First-principles data

r2SCAN run on α-quartz SiO₂, S_O-N_O complex, net charge +1 e finished: 2-atom average of the Si net atomic charge (Bader) at 1.9 Å from the defect center = 3.19 e, Bader charge of one O atom 2.6 Å from the defect center = -1.61 e, Bader charge of one O atom 2.7 Å from the defect center = -1.59 e, Bader charge of one O atom 2.8 Å from the defect center = -1.61 e, Bader charge of one Si atom 2.8 Å from the defect center = 3.13 e, 2-atom average of the O net atomic charge (Bader) at 3.0 Å from the defect center = -1.61 e
r2SCAN on r2SCAN+rVV10 geometries run on fluorine-passivated Si(100)-2×1 surface with a single F on every dimer atom, surface Si atom (bonded to F and 2 Si, and to O of the adsorbate; 1.4 Å below the adsorbate-free surface's top heavy atom; one of 2 alike) beside reacted N2O (split into N2 (with no bond to the surface) and O (on Si)), adsorption density 0.85 nm⁻² (remark: other products may be lower) finished: Bader charge on Si in the ground state = 1.70 e, QTAIM charge of Si in the presence of the core hole, including the hole's charge = 0.94 e
r2SCAN on r2SCAN+rVV10 geometries run on bare β-Si3N4(0001), surface Si atom (bonded to 3 N, and to C of the adsorbate; 0.3 Å below the adsorbate-free surface's top heavy atom; one of 2 alike) beside intact adsorbed AlMe3, coverage 0.67 per nm² (remark: the surface is metastable, as it has a lower form; at best metastable, as a reacted form is lower) finished: Bader charge on Si in the ground state = 2.99 e, QTAIM charge of Si in the presence of the core hole, including the hole's charge = 2.70 e, spread of the Si 2p3/2 initial-state shifts across like atoms (highest minus lowest) = 0.28 eV
r2SCAN run on 4H-SiC, Fᵢ-Cl_C complex, 4H polytype, 0 charge state, C site with 4 Si neighbors at 1.88–1.90 Å finished: 2-atom average of the Si net atomic charge (Bader) at 3.1 Å from the defect center = 2.74 e, Bader charge of one C atom 3.1 Å from the defect center = -2.70 e, Bader charge of one C atom 3.2 Å from the defect center = -2.73 e, Bader charge of one C atom 3.6 Å from the defect center = -2.71 e, 2-atom average of the C net atomic charge (Bader) at 3.7 Å from the defect center = -2.74 e, Bader charge of one C atom 3.9 Å from the defect center = -2.75 e